| crystal | case | functional | remark | diagonal component of the surface stress tensor along the 5.22 Å cell edge (tension positive) [N/m] | transverse surface stress (90° to the 5.22 Å cell axis, tensile > 0) [N/m] | absolute in-plane shear surface stress parallel to the 5.22 Å cell edge [N/m] |
|---|---|---|---|---|---|---|
| isolated slab with 8 metal-atom layers built from bulk ferroelectric Pca21 HfO$_{2}$ in the (011) orientation | polarization along c, 1 Cl⁻ adsorbed on the positive surface and 1 H⁺ on the negative surface per 37 Å² cell | r2SCAN+rVV10 | not checked against measurements | -0.22 | 4.08 | 0.09 |